According to NEVPT2, CdInPSe (R3m) has an energy of Co²⁺'s ⁴T1(F) band of 0.724 eV and an energy of Co²⁺'s ⁴T1(P) band of 2.28 eV.
According to DFT-r2SCAN, Zr2CuGeSi3 (Cmcm) has a density of 5.86 g/cm³, an energy above competing phases of 14 meV/atom, a cohesive energy of 5.32 eV/atom and a states at Fermi level of 0.27 per eV per atom.